Calculated properties

An O atom (bonded to 2 Ga and 1 Zn; 4.00 Å from the defect) at an O vacancy with one H 2.1 Å away (charge -1; as H on metal; the missing O was bonded to 1 Ga and 2 Zn; the metals nearest to the vacant site are Zn at 1.4 Å, Ga at 1.6 Å, Zn at 2.8 Å, Zn at 3.4 Å and Zn at 3.6 Å) in a-InGaZnO<sub>4</sub> was studied in DFT (r2SCAN) (remark: not checked against measurements; a learned potential made the glass; metals trap two of the electrons, and in HSE06 such forms are almost never as stable as charge +1; without the cell's charged background, about 0.2 eV higher per unit of positive charge; with the core hole its sign may differ), where its initial-state O 1s core-level shift (CLS) from the mean O binding energy in the defect-free film equals -0.05 eV and its O 1s binding energy shift in the initial-state approximation, relative to the same atom without the defect equals -0.09 eV.
SiI<sub>3</sub>N(CH<sub>3</sub>)<sub>2</sub>* on Si-terminated HfSi(210) (cell axes b < c < a) was studied in rev-vdW-DF2 (remark: an adsorbate has partly split; some starts fell apart, so it may be short-lived), where its shortest adsorbate-surface Si-Si bond length equals 2.50 Å, its shortest I-Hf distance (adsorbate I, surface Hf) equals 2.92 Å, its maximum C-N bond length within the adsorbate equals 1.46 Å, its r(N–Si) within the adsorbate equals 1.73 Å and its maximum Si-I bond length within the adsorbate equals 3.07 Å.
Within optB86b-vdW, a bilayer of GaSe-type GaInTe2 (Te-Ga-In-Te from the bottom) on GaSe-type GaInTe2 (Te-In-Ga-Te from the bottom) in AbbA BaaB stacking (sites lettered from the bottom, anions in capitals) (remark: not checked against measurements) is found to have a rigid-layer shear mode frequency of 11.7 1/cm and a wavenumber of the rigid-layer breathing mode of 21.3 1/cm.
Within transition-state theory on r2SCAN+rVV10, the reaction Si-O + NH3 → Si-NH2 + H-O of one molecule with one Si-O bond in HfSiO<sub>4</sub> (amorphous) (one bond selected for low product energy, r = 1.59 Å, CN(attacked Si) = 4 O, CN(leaving O) = 1 Si + 1 Hf, angle at the leaving atom 103°) (remark: not checked against measurements; a learned potential made the glass; may be several orders of magnitude too high; the search is unsure in glasses with a metal; the highest of 2 saddles; no tunnelling or back reaction) is found to have a log₁₀ k (k in s⁻¹, from the reactant complex, 25 °C) of -2.3 and a log₁₀ of the pseudo-first-order rate constant per bond in s⁻¹, in equilibrium with gas at 1 bar and 25 °C of -5.4.
Within hybrid DFT (HSE06), Al on Hf's site next to Ti on Hf's site in HfO2 [Pca21] (charge 0, spin 1/2, about C1 symmetry, nucleus: O with 1 Ti at 1.84 Å and 2 Hf at 2.23 to 2.37 Å, 2.76 Å from the atom with the most spin) (remark: a lower, rearranged state exists; the electron may be partly the host's own) is found to have an oxygen-17 hyperfine interaction tensor eigenvalue closest to zero of -1.18 MHz, an intermediate-magnitude principal value of the ¹⁷O hyperfine tensor of -1.39 MHz, a ¹⁷O HFC principal value A<sub>ii</sub> (greatest in magnitude) of -18.7 MHz and a core spin-polarisation contribution to A<sub>iso</sub>(¹⁷O) of 4.87 MHz.
The Fe<sub>Al</sub> defect in AlN (charge +1, spin 2, about C3v symmetry, nucleus: Al with 4 N at 1.89 Å, 5.01 Å from the atom with the most spin) was studied in r2SCAN on HSE06 geometries (remark: the isotropic part lacks core polarization), where its ²⁷Al Fermi contact coupling A<sub>iso</sub> equals -0.52 MHz and its b(²⁷Al) = (A<sub>∥</sub> − A<sub>iso</sub>)/2 equals 0.12 MHz.
gaseous RhH(CH3O)Cl(PF3) was studied in ωB97X-D3(BJ), where its μ equals 3.12 D.
The Ba<sub>Al</sub> defect in luzonite Ga<sub>0.75</sub>Al<sub>0.25</sub>As [P-43m] (alloy with ordered site occupancies) was studied in DD-RSH-CAM (remark: this method missed its lab check on levels), where its emission linewidth at 300 K for electron capture by the 0 charge state equals 0.32 eV.